| Crystal | Space group | Method | Net moment [μB/atom] |
|---|---|---|---|
| Mn2FeGe | P4/mmm | DFT (r2SCAN) | 0.00 |
| OsNbO2(PO4)2 | P-1 | DFT (r2SCAN) | 0.00 |
| Sr3LaCrTc3O12 | P1 | r2SCAN+U | 0.00 |
| KIF6 | F-43m | PBE0 | 0.00 |